Calculated properties

crystal, space group, case, functional, result
tetragonal LaSr2RbF8, I4/mmm, "temperature: 300, mass of: Rb, mass: 204.0", "Boltzmann equation in PET-MAD, on a structure that the potential relaxed and DFT didn't, with Rb's mass set to 204", "off-diagonal share of the phonon thermal conductivity at room temperature (BTE, machine-learned force field, mass of one atomic species changed) 10 %; four-phonon scattering fraction for heat-carrying phonons at room temperature (BTE, MLIP, one element's mass changed) 6 %; phonon mean free path at 50% cumulative lattice thermal conductivity at room temperature (BTE, machine-learning potential, one element's mass changed) 34.8 nm"
tetragonal Tl5MgCa4, P4/mmm, -, DFT-r2SCAN, solar absorptance of a flat surface 24 %; −ε1/ε2 at 555 nm 1.31; reflectivity R(λ = 555 nm) 68 %; visible light transmittance of a film 10 nm thick 49 %; 555 nm reflectivity contrast between light polarizations 1 points; intermediate principal plasma energy normalized to the largest 1
defect chalcopyrite zinc gallium telluride, -, -, r2SCAN+rVV10, "conduction-band density of states effective mass 0.40 mₑ; electron effective mass in the lightest direction 0.33 mₑ; heaviest principal electron mass 0.45 mₑ; energy of the next band above the CBM at the same k-point, relative to the CBM 0.07 eV; hole density-of-states effective mass 1.28 mₑ; minimum eigenvalue of the hole effective-mass tensor 0.48 mₑ"
cubic WSi, P213, -, DFT-PBEsol, mean atomic volume 14.2 A^3/atom